crystal & symmetry & system & method & remark & formation energy [eV] \\
\hline
Al2Ga3In2Sb7 & Imm2 & neutral antimony-site vacancy (site 3 of 7), 28-atom cell, μ_i = μ_i(pure element) & PET-OMat-S (machine-learned potential) & - & 1.9 \\
HfCrAl6 & P4/mmm & neutral Cr-on-Hf antisite, 32-atom cell, from the pure elements & hybrid DFT (HSE06) & doubtful: it includes the strain energy of another functional's geometry & 1.9 \\
Ga6Fe6Mn & Immm & neutral gallium-site vacancy (6-fold site), 26-atom cell, μ_i = μ_i(pure element) & DFT (PBEsol) & - & 2.3 \\
SnRu6Hf5 & Immm & neutral boron in an interstitial position, 24-atom cell, μ_i = μ_i(pure element) & BEEF-vdW & doubtful: it includes the strain energy of another functional's geometry & 2.0 \\
Al7Cu2Y2Ca & C2/m & neutral carbon in an interstitial position, 36-atom cell, μ_i = μ_i(pure element) & DFT (r2SCAN) & - & 1.5 \\
InCoRhSc & F-43m & neutral scandium-on-rhodium antisite, 32-atom cell, μ_i = μ_i(pure element) & r2SCAN+rVV10 & - & 1.8 \\
GaCoMnTi & F-43m & neutral cobalt-on-titanium antisite, 32-atom cell, μ_i = μ_i(pure element) & DFT (PBEsol) & - & 1.4 \\
NbMoAg2Al4 & Pmm2 & neutral Al vacancy (site 1 of 4), 32-atom cell, from the pure elements & DFT (r2SCAN) & - & 2.8 \\